Computed values

When KHTeOF4 in P21 is calculated with r²SCAN, the highest phonon frequency is 3490 cm-1, the highest longitudinal phonon frequency at gamma is 3489 cm-1, the mean phonon frequency is 429 cm-1, the Debye temperature of the mean phonon frequency is 823 K, the widest phonon gap is 2300 cm-1 and the zero point energy is 79.8 meV/atom.